Crystal & Symmetry & System & Theory & ΔE$_{f}$ [eV atom⁻¹] & experimental value \\
\hline
Ga2 Hf2 Nb1 Ti1 & Pmc2$_{1}$ & - & DFT-r2SCAN & -0.42 & - \\
LiMgHf2Ir2AlSn & R3m & - & r²SCANh & -0.83 & - \\
S4 Zn2 Zr1 & Cm & - & r²SCAN+rVV10 & -1.28 & - \\
Bi1 Cl2 I1 & Cmcm & - & r²SCAN+rVV10 & -0.96 & - \\
Sr3Mo2Al3 & Cmcm & - & DFT-r2SCAN & -0.17 & - \\
InTa3N6 & C2/m & - & DFT-r2SCAN & -0.98 & - \\
FeRuSi2 & P21 & - & DFT-r2SCAN & -0.45 & - \\
Nb1 O5 P1 & I$\bar{4}$m2 & - & DFT-r2SCAN & -2.67 & - \\
Cu3 Hg1 Mn1 O6 Sb1 & C2 & - & r²SCAN+U & -1.10 & - \\
Hf2 O5 Pd1 & P$\bar{1}$ & - & DFT-r2SCAN & -2.94 & - \\
B2 H2 O5 Sr1 & P2$_{1}$ & spin polarisation off & r²SCAN+rVV10 & -2.38 & - \\
layered LiMoO$_{2}$ & R$\bar{3}$m & - & DFT-HSE06 & -1.83 & - \\
Al1 Mn6 Si2 V3 & Immm & - & DFT-r2SCAN & -0.36 & - \\
MgGeO2(OH)2 & Fdd2 & - & HSE06+D3 & -1.83 & - \\
Al1 Co3 Hf2 & P6$_{3}$/mmc & - & DFT-r2SCAN & -0.37 & - \\
Au2 O3 Ru1 & Pm & - & DFT-r2SCAN & -0.59 & - \\
Ge3C3Sb2 & P-3m1 & - & r²SCAN+rVV10 & 0.16 & - \\
Hf2 O7 W1 & P1 & - & r²SCAN+rVV10 & -3.22 & - \\
Ba1 Cu1 O3 Y1 & P6$_{3}$/mmc & - & DFT-r2SCAN & -2.46 & - \\
As4 In1 La1 Mg3 & P2/m & - & r²SCAN+rVV10 & -0.89 & - \\
La2 Rh1 Se1 & P6$_{3}$/mmc & - & DFT-r2SCAN & -1.33 & - \\
In1 O4 Sb1 & Cmmm & - & r²SCAN+rVV10 & -1.77 & - \\
Co4 Ga1 Mn2 & P6$_{3}$/mmc & - & DFT-r2SCAN & -0.08 & - \\
Sb2 Zn3 & C2/c & spin polarisation off & r²SCAN+rVV10 & -0.01 & Sb2 Zn3 (phase not stated): formation enthalpy -30.5 kJ/mol (298 K) \\
Ca1 O1 Te1 Zn1 & P6$_{3}$mc & - & DFT-r2SCAN & -1.78 & - \\
Ga3 S4 & Imm2 & - & r²SCAN+rVV10 & -0.73 & - \\
Fe1 Hf2 N5 Zr1 & P1 & - & DFT-r2SCAN & -1.41 & - \\
Mo3N4 & Cmcm & - & DFT-r2SCAN & -0.54 & - \\
Mn3 Nb3 Si2 Zn1 & P$\bar{6}$2m & - & DFT-r2SCAN & -0.41 & - \\
Hg2 O7 S2 & C2 & - & DFT-r2SCAN & -1.08 & - \\
Fe1 Li1 Mn4 O12 W2 & P1 & - & r²SCAN+U & -2.12 & - \\
Cu3 O5 Ru1 & P4/nmm & - & DFT-r2SCAN & -0.72 & - \\